DFT results

Compound  Method  Remark  Result
Immm Na2PtO2(001) on P42/mnm SnO2(110), fit 3  r2SCAN+rVV10  -  ideal work of separation (W<sub>sep</sub>) 0.954 J m-2; shortest nearest-neighbor distance across the interface 2.37 Å; interfacial dipole shift -2.64 eV
film of hexagonal SrAg<sub>5</sub>(11-21) on cubic NdMg<sub>2</sub>(111)  r2SCAN+rVV10  -  ideal work of separation (W<sub>sep</sub>) 1.85 J m-2; shortest nearest-neighbor distance across the interface 2.64 Å; ΔΦ (SrAg<sub>5</sub> relative to NdMg<sub>2</sub>) 0.296 eV
film of cubic YB<sub>6</sub>(111) on trigonal BaMg<sub>2</sub>As<sub>2</sub>(0001)  r2SCAN+rVV10  this method failed a lab check: work of separation  ideal work of separation (W<sub>sep</sub>) 0.899 J m-2
film of cubic Co(111) on cubic Pd(111), lattice match 3  r2SCAN+rVV10  -  ideal work of separation (W<sub>sep</sub>) 4.45 J m-2; shortest nearest-neighbor distance across the interface 2.39 Å; ΔΦ (Co relative to Pd) -0.0551 eV
film of tetragonal Ca<sub>2</sub>ZnN<sub>2</sub>(001) on tetragonal BaTiO<sub>3</sub>(100)  r2SCAN+rVV10  -  ideal work of separation (W<sub>sep</sub>) 1.53 J m-2; shortest nearest-neighbor distance across the interface 1.90 Å; interfacial dipole shift -3.19 eV
film of tetragonal TaMoN(001) on cubic SrSe(100)  r2SCAN+rVV10  this method failed a lab check: work of separation  ideal work of separation (W<sub>sep</sub>) 0.749 J m-2
cubic Au(100) on a rhombohedral RbLaS2(10-14) substrate, fit 3  r2SCAN+rVV10  this method failed a lab check: work of separation  ideal work of separation (W<sub>sep</sub>) 0.970 J m-2
film of cubic NiMnSb(110) on hexagonal Sc<sub>5</sub>Si<sub>3</sub>(10-10)  r2SCAN+rVV10  -  ideal work of separation (W<sub>sep</sub>) 2.61 J m-2; shortest nearest-neighbor distance across the interface 2.62 Å; ΔΦ (NiMnSb relative to Sc<sub>5</sub>Si<sub>3</sub>) 1.41 eV
film of orthorhombic YCuS<sub>2</sub>(100) on monoclinic TaON(111)  r2SCAN+rVV10  -  ideal work of separation (W<sub>sep</sub>) 1.24 J m-2; shortest nearest-neighbor distance across the interface 2.18 Å; interfacial dipole shift 0.481 eV
film of cubic TaC(100) on cubic Lu<sub>2</sub>O<sub>3</sub>(100)  r2SCAN+rVV10  this method failed a lab check: work of separation  ideal work of separation (W<sub>sep</sub>) 1.28 J m-2
film of tetragonal LaOF(101) on rhombohedral Al<sub>2</sub>O<sub>3</sub>(0001)  r2SCAN+rVV10  -  ideal work of separation (W<sub>sep</sub>) 1.63 J m-2; shortest nearest-neighbor distance across the interface 1.78 Å; interfacial dipole shift -0.779 eV
Rh(111) in contact with La<sub>2</sub>O<sub>3</sub>(0001)  r2SCAN+rVV10  this method failed a lab check: a work of adhesion's change between two substrates  separation work 1.36 J m-2; work of adhesion (lesser of the work of separation and twice the metal surface energy) 1.36 J m-2; angle of contact 119 degrees
film of tetragonal LaCuOSe(102) on tetragonal CuInSe<sub>2</sub>(110)  r2SCAN+rVV10  -  ideal work of separation (W<sub>sep</sub>) 0.730 J m-2; shortest nearest-neighbor distance across the interface 2.03 Å; interfacial dipole shift -0.958 eV
film of cubic PbS(110) on cubic Ge(110), lattice match 3  r2SCAN+rVV10  -  ideal work of separation (W<sub>sep</sub>) 1.18 J m-2; shortest nearest-neighbor distance across the interface 2.36 Å; interfacial dipole shift -0.894 eV
film of tetragonal BaTiO<sub>3</sub>(100) on cubic RuTe<sub>2</sub>(100)  r2SCAN+rVV10  -  ideal work of separation (W<sub>sep</sub>) 0.486 J m-2; shortest nearest-neighbor distance across the interface 2.90 Å; interfacial dipole shift 0.252 eV
film of cubic HoAs(100) on cubic Pt(100), lattice match 4  r2SCAN+rVV10  -  ideal work of separation (W<sub>sep</sub>) 3.21 J m-2; shortest nearest-neighbor distance across the interface 2.72 Å; ΔΦ (HoAs relative to Pt) -1.82 eV
film of cubic Nb<sub>3</sub>Pt(111) on cubic NiSi<sub>2</sub>(111)  r2SCAN+rVV10  -  ideal work of separation (W<sub>sep</sub>) 3.96 J m-2; shortest nearest-neighbor distance across the interface 2.44 Å; ΔΦ (Nb<sub>3</sub>Pt relative to NiSi<sub>2</sub>) -0.566 eV
R-3m NiCl2(0001) on P63mc BeO(10-10)  r2SCAN+rVV10  -  ideal work of separation (W<sub>sep</sub>) 0.282 J m-2; shortest nearest-neighbor distance across the interface 3.03 Å; interfacial dipole shift -0.107 eV
film of cubic Sr<sub>3</sub>BiN(110) on monoclinic As<sub>2</sub>Te<sub>3</sub>(001)  r2SCAN+rVV10  -  ideal work of separation (W<sub>sep</sub>) 1.24 J m-2; shortest nearest-neighbor distance across the interface 1.78 Å; interfacial dipole shift -2.61 eV
film of cubic Pd(100) on tetragonal Sr<sub>2</sub>ZnN<sub>2</sub>(001)  r2SCAN+rVV10  this method failed a lab check: work of separation  ideal work of separation (W<sub>sep</sub>) 1.58 J m-2
film of cubic MgO(100) on cubic HfPdSn(100)  r2SCAN+rVV10  -  ideal work of separation (W<sub>sep</sub>) 0.658 J m-2; shortest nearest-neighbor distance across the interface 2.28 Å; interfacial dipole shift -1.04 eV
film of tetragonal WO<sub>3</sub>(001) on orthorhombic GeAsSe(001)  r2SCAN+rVV10  -  ideal work of separation (W<sub>sep</sub>) 0.225 J m-2; shortest nearest-neighbor distance across the interface 2.99 Å; interfacial dipole shift 0.656 eV
film of hexagonal InN(11-20) on hexagonal InGaO<sub>3</sub>(11-20)  r2SCAN+rVV10  -  ideal work of separation (W<sub>sep</sub>) 2.71 J m-2; shortest nearest-neighbor distance across the interface 1.93 Å; interfacial dipole shift 0.0888 eV
P63/mcm Zr5Al3C(10-11) on Fm-3m Au(111), fit 4  r2SCAN+rVV10  -  ideal work of separation (W<sub>sep</sub>) 3.57 J m-2; shortest nearest-neighbor distance across the interface 2.15 Å; ΔΦ (Zr<sub>5</sub>Al<sub>3</sub>C relative to Au) -1.52 eV
film of trigonal Te(10-10) on tetragonal ScVO<sub>4</sub>(100)  r2SCAN+rVV10  -  ideal work of separation (W<sub>sep</sub>) 0.334 J m-2; shortest nearest-neighbor distance across the interface 3.21 Å; interfacial dipole shift -0.660 eV
film of cubic Na(110) on cubic SrF<sub>2</sub>(110), lattice match 2  r2SCAN+rVV10  this method failed a lab check: work of separation  ideal work of separation (W<sub>sep</sub>) 0.473 J m-2
film of cubic BaO(100) on tetragonal NaMgAs(001)  r2SCAN+rVV10  -  ideal work of separation (W<sub>sep</sub>) 0.508 J m-2; shortest nearest-neighbor distance across the interface 2.33 Å; interfacial dipole shift -0.878 eV
film of cubic Ge(110) on cubic ErNiSb(110), lattice match 2  r2SCAN+rVV10  -  ideal work of separation (W<sub>sep</sub>) 1.92 J m-2; shortest nearest-neighbor distance across the interface 2.35 Å
NiAl(110) on Zr-ended CaZrO3(010) (orthorhombic perovskite structure)  r2SCAN+rVV10  this method failed a lab check: a work of adhesion's change between two substrates  separation work 1.28 J m-2; work of adhesion (lesser of the work of separation and twice the metal surface energy) 1.28 J m-2; angle of contact 111 degrees
film of hexagonal Ti<sub>2</sub>GaC(0001) on cubic Al(111)  r2SCAN+rVV10  -  ideal work of separation (W<sub>sep</sub>) 3.70 J m-2; shortest nearest-neighbor distance across the interface 2.63 Å; ΔΦ (Ti<sub>2</sub>GaC relative to Al) 0.717 eV
P-62m Pd2Si(10-10) on Fm-3m NbN(100)  r2SCAN+rVV10  -  ideal work of separation (W<sub>sep</sub>) 2.13 J m-2; shortest nearest-neighbor distance across the interface 2.18 Å; ΔΦ (Pd<sub>2</sub>Si relative to NbN) 1.55 eV
Cmc21 Si2N2O(110) on R-3m Bi2Se3(0001)  r2SCAN+rVV10  -  ideal work of separation (W<sub>sep</sub>) 0.495 J m-2; shortest nearest-neighbor distance across the interface 2.47 Å; interfacial dipole shift 1.22 eV